DFT results

## tetragonal LiAgCl2 (space group I-42d)
DFT-r2SCAN results
average QTAIM atomic volume of Li: 3.6 Å^3
average QTAIM atomic volume of Ag: 24.0 Å^3
average QTAIM atomic volume of Cl: 32.6 Å^3

## tetragonal AgPdPtF6 (space group P4_2nm)
DFT-r2SCAN results
average QTAIM atomic volume of Ag: 19.3 Å^3
average QTAIM atomic volume of Pd: 18.8 Å^3
average QTAIM atomic volume of Pt: 13.4 Å^3
average QTAIM atomic volume of F: 13.8 Å^3

## orthorhombic Sr3SnBr8 (space group C222)
r2SCAN+rVV10 results
average QTAIM atomic volume of Sr: 19.5 Å^3
average QTAIM atomic volume of Sn: 23.7 Å^3
average QTAIM atomic volume of Br: 44.9 Å^3

## tetragonal CaLa2YRu (space group P4/mmm)
DFT-r2SCAN results
average QTAIM atomic volume of Ca: 24.9 Å^3
average QTAIM atomic volume of La: 35.3 Å^3
average QTAIM atomic volume of Y: 37.5 Å^3
average QTAIM atomic volume of Ru: 39.0 Å^3

## Ti(AsO4)F (space group C2/c)
DFT-r2SCAN results
average QTAIM atomic volume of Ti: 6.8 Å^3
average QTAIM atomic volume of As: 7.5 Å^3
average QTAIM atomic volume of O: 15.4 Å^3
average QTAIM atomic volume of F: 13.8 Å^3

## ZrNiBi (space group F-43m)
DFT-r2SCAN results
average QTAIM atomic volume of Zr: 16.1 Å^3
average QTAIM atomic volume of Ni: 16.1 Å^3
average QTAIM atomic volume of Bi: 28.6 Å^3

## CsBS2 (space group R-3c)
r2SCAN+rVV10 results
average QTAIM atomic volume of Cs: 39.2 Å^3
average QTAIM atomic volume of B: 4.9 Å^3
average QTAIM atomic volume of S: 36.9 Å^3

## monoclinic K2RuBr6 (space group C2/m)
r2SCAN+rVV10 results
average QTAIM atomic volume of K: 21.9 Å^3
average QTAIM atomic volume of Ru: 13.9 Å^3
average QTAIM atomic volume of Br: 34.5 Å^3

## Ca4Au5Si2 (space group P2/m)
DFT-r2SCAN results
average QTAIM atomic volume of Ca: 13.7 Å^3
average QTAIM atomic volume of Au: 29.4 Å^3
average QTAIM atomic volume of Si: 21.8 Å^3

## Cu2MnSiS4 (space group Pmn21)
DFT-r2SCAN results
average QTAIM atomic volume of Cu: 13.7 Å^3
average QTAIM atomic volume of Mn: 13.7 Å^3
average QTAIM atomic volume of Si: 6.0 Å^3
average QTAIM atomic volume of S: 25.0 Å^3

## Ca2CuScO3Se (space group P4/nmm)
DFT-r2SCAN results
average QTAIM atomic volume of Ca: 12.9 Å^3
average QTAIM atomic volume of Cu: 13.7 Å^3
average QTAIM atomic volume of Sc: 8.2 Å^3
average QTAIM atomic volume of O: 15.4 Å^3
average QTAIM atomic volume of Se: 26.7 Å^3

## Bi2CdF12 (space group P-1)
r2SCAN+rVV10 results
average QTAIM atomic volume of Bi: 11.7 Å^3
average QTAIM atomic volume of Cd: 14.1 Å^3
average QTAIM atomic volume of F: 14.8 Å^3